DFT results

LDA predicts that the (11-20) surface of CsLuS2 [P63/mmc] (9.9 Å film) has an ionization potential of 4.14 eV. PBEsol predicts that ordered Cd0.2Zn0.8Se (100) [I-4m2, tetragonal] (film thickness 8.1 Å) has an ionization potential of 5.63 eV. LDA predicts that a two-dimensional crystal of In4TeSeS2 [Pm, monoclinic] (1 layer thick) (remark: doubtful) has an ionization potential of 5.68 eV. PBEsol gives the (010) face of disilicon dinitride oxide (Si2N2O) [Cmc21, orthorhombic] (film thickness 8.2 Å) an ionization potential of 6.33 eV. LDA predicts that the (010) face of niobium pentoxide (Nb2O5) [Pmmn, orthorhombic] (film thickness 12.8 Å) has an ionization potential of 6.02 eV. Measurements on Nb2O5 (phase not stated) find an ionisation energy of 7.79 eV. PBE gives Mg2PCl (11-20) [P3m1, trigonal] (film thickness 5.9 Å) an ionization potential of 4.93 eV. r2SCAN gives the (100) surface of Sc3Al2N5 [C2/m] (6.9 Å film) an ionization potential of 4.63 eV. r2SCAN gives lonsdaleite silicon (10-11) (10.3 Å layer with hydrogen surface passivation) an ionization potential of 4.76 eV. optB88-vdW gives a two-dimensional crystal of HfSn2S4Se2 [Cm, monoclinic] (1 layer thick) (remark: doubtful) an ionization potential of 6.65 eV. PBEsol gives RbBa2PCl2 (11-20) [P-6m2, hexagonal] (film thickness 4.5 Å) an ionization potential of 3.06 eV. PBE predicts that NbVO5 (010) [Cm, monoclinic] (film thickness 7.4 Å) has an ionization potential of 6.73 eV. PBEsol predicts that zinc blende mercury selenide (110) [F-43m, cubic] (film thickness 13.1 Å) has an ionization potential of 5.24 eV. As measured, HgSe (F-43m) has an ionisation energy of 5.8 eV (photoelectric threshold).